Simulation summary

crystal, space group, theory, remark, energy of mixing from LiSrAs and LiSrP in the Pnma structure [meV/atom]
monoclinic Sr4Li4As3P, #6, DFT-HSE06, doubtful: it includes the strain energy of another functional's geometry, 2.076